Computed values

Crystal	Space group	Method	Shear modulus μ [GPa]	E [GPa]
Ag2Al6AsP3S4	P2/m	r²SCAN	25	67